First-principles data

| formula | symmetry | method | result |
|---|---|---|---|
| LaRuIn | C2/m, no. 12 | DFT (r2SCAN) | mean Bader basin volume (La) 22.9 Å³; mean Bader basin volume (Ru) 23.6 Å³; mean Bader basin volume (In) 24.6 Å³ |
| Nb₂RhS₆ | C2/m, no. 12 | r2SCAN+rVV10 | mean Bader basin volume (Rh) 16.8 Å³; mean Bader basin volume (Nb) 11.6 Å³; mean Bader basin volume (S) 22.1 Å³ |
| Y2Pt3Al9 | C2/c | DFT (r2SCAN) | mean Bader basin volume (Y) 15.8 Å³; mean Bader basin volume (Pt) 37.1 Å³; mean Bader basin volume (Al) 10.3 Å³ |
| Cs₂UAs₂S₆ | C2/m, no. 12 | r2SCAN+rVV10 | mean Bader basin volume (Cs) 38.1 Å³; mean Bader basin volume (U) 17.9 Å³; mean Bader basin volume (As) 25.5 Å³; mean Bader basin volume (S) 33.1 Å³ |
| SrIn₄S₇ | Pmmn, no. 59 | r2SCAN+rVV10 | mean Bader basin volume (Sr) 22.2 Å³; mean Bader basin volume (In) 17.1 Å³; mean Bader basin volume (S) 30.4 Å³ |
| Sc₄RhPd₂ | R3̄m, no. 166 | DFT (r2SCAN) | mean Bader basin volume (Sc) 12.0 Å³; mean Bader basin volume (Rh) 24.3 Å³; mean Bader basin volume (Pd) 31.8 Å³ |
| PbFePuO₅ | C2/c, no. 15 | r2SCAN+U | mean Bader basin volume (Pb) 22.6 Å³; mean Bader basin volume (Fe) 9.9 Å³; mean Bader basin volume (Pu) 14.7 Å³; mean Bader basin volume (O) 15.5 Å³ |
| Ba₂In₃Al₄Sn | P4̄m2, no. 115 | DFT (r2SCAN) | mean Bader basin volume (Ba) 28.4 Å³; mean Bader basin volume (In) 32.7 Å³; mean Bader basin volume (Al) 20.0 Å³; mean Bader basin volume (Sn) 34.4 Å³ |
| Zr₃Mn₂Si₃ | Cmcm, no. 63 | DFT (r2SCAN) | mean Bader basin volume (Zr) 15.3 Å³; mean Bader basin volume (Mn) 13.7 Å³; mean Bader basin volume (Si) 20.0 Å³ |
| LaPd6Au5 | Immm | DFT (r2SCAN) | mean Bader basin volume (La) 17.5 Å³; mean Bader basin volume (Pd) 16.2 Å³; mean Bader basin volume (Au) 18.5 Å³ |
| Ti₄Ru₇Ge₆ | Im3̄m, no. 229 | DFT (r2SCAN) | mean Bader basin volume (Ti) 10.1 Å³; mean Bader basin volume (Ru) 17.0 Å³; mean Bader basin volume (Ge) 15.5 Å³ |
| Y₃In | P6₃/mmc, no. 194 | DFT (r2SCAN) | mean Bader basin volume (Y) 23.3 Å³; mean Bader basin volume (In) 44.3 Å³ |
| V₆PtAs | Pm3̄, no. 200 | DFT (r2SCAN) | mean Bader basin volume (V) 11.1 Å³; mean Bader basin volume (Pt) 22.2 Å³; mean Bader basin volume (As) 19.1 Å³ |
| EuPdSi | P2₁3, no. 198 | DFT (r2SCAN) | mean Bader basin volume (Eu) 21.1 Å³; mean Bader basin volume (Pd) 25.9 Å³; mean Bader basin volume (Si) 19.3 Å³ |
| Mg₈PdCu₂ | C2/m, no. 12 | DFT (r2SCAN) | mean Bader basin volume (Mg) 8.0 Å³; mean Bader basin volume (Pd) 51.3 Å³; mean Bader basin volume (Cu) 44.5 Å³ |
| Zr4CoPd | P4/mcc | DFT (r2SCAN) | mean Bader basin volume (Zr) 18.4 Å³; mean Bader basin volume (Co) 19.3 Å³; mean Bader basin volume (Pd) 22.4 Å³ |
| Ba₄In₂Te₂S₅ | P4/mbm, no. 127 | r2SCAN+rVV10 | mean Bader basin volume (Ba) 26.7 Å³; mean Bader basin volume (In) 19.7 Å³; mean Bader basin volume (Te) 43.4 Å³; mean Bader basin volume (S) 30.7 Å³ |
| C₁₄H₁₂Cl₂N₂O₂Os | C2/c, no. 15 | r2SCAN+rVV10 | mean Bader basin volume (N) 11.5 Å³; mean Bader basin volume (H) 6.3 Å³; mean Bader basin volume (Os) 14.0 Å³; mean Bader basin volume (C) 10.1 Å³; mean Bader basin volume (O) 19.2 Å³; mean Bader basin volume (Cl) 32.8 Å³ |
| La₅Sc₄Ga₄ | I4/m, no. 87 | DFT (r2SCAN) | mean Bader basin volume (La) 29.2 Å³; mean Bader basin volume (Sc) 17.0 Å³; mean Bader basin volume (Ga) 36.4 Å³ |
| defect chalcopyrite mercury thiogallate | I4̄, no. 82 | DFT (r2SCAN) | mean Bader basin volume (Hg) 24.1 Å³; mean Bader basin volume (Ga) 12.6 Å³; mean Bader basin volume (S) 27.7 Å³ |
| SrBi₂ZrO₆ | R3, no. 146 | DFT (r2SCAN) | mean Bader basin volume (Bi) 19.9 Å³; mean Bader basin volume (Sr) 16.8 Å³; mean Bader basin volume (Zr) 10.8 Å³; mean Bader basin volume (O) 15.2 Å³ |
| Y₄Co₃C₅ | C2/m, no. 12 | DFT (r2SCAN) | mean Bader basin volume (Y) 15.2 Å³; mean Bader basin volume (Co) 16.8 Å³; mean Bader basin volume (C) 13.2 Å³ |
| YZr3 | P63/mmc | DFT (r2SCAN) | mean Bader basin volume (Y) 18.5 Å³; mean Bader basin volume (Zr) 27.6 Å³ |
| Sc₃Ga₂Al | Cmmm, no. 65 | DFT (r2SCAN) | mean Bader basin volume (Sc) 12.4 Å³; mean Bader basin volume (Ga) 25.4 Å³; mean Bader basin volume (Al) 24.9 Å³ |